Simulation summary

[r2SCAN+rVV10] C₃₈H₃₀CuN₄O₄ (P1̄): calculated least direct gap = 1.76 eV
[r2SCAN+rVV10] La₂N (R3̄m): unscreened plasma energy of free electrons = 1.97 eV, least unscreened plasma energy over polarisations = 1.65 eV, lowest plasmon = 6.99 eV, plasmonic quality −ε1/ε2 at 633 nm = 0.48, sunlight absorbed by an opaque piece = 50 %, daylight through a 10 nm film = 51 %
[r2SCAN] CaAgIn₄ (Cmcm) (remark: metallic, and in good metals electrons carry most of the heat): bulk over shear modulus = 2.51, longitudinal sound speed = 3.40 km/s, transverse sound speed = 1.74 km/s, mean sound speed = 1.94 km/s, Debye temperature = 199 K, minimum lattice thermal conductivity = 0.45 W/(m K)
[r2SCAN+rVV10 shifted to the HSE06 gap] MgHgSn₂P₄ (I4̄): calculated onset above band gap = 0.05 eV, onset of direct absorption at 10 per μm = 2.35 eV, direct absorption at 589 nm = 6.1 per μm, efficiency of an ideal solar cell 0.5 μm thick by direct absorption = 31.1 %